Calculated properties

Ta5Nb2 (I4/mmm) was studied in r2SCAN meta-GGA, where its bulk modulus B0 equals 195 GPa.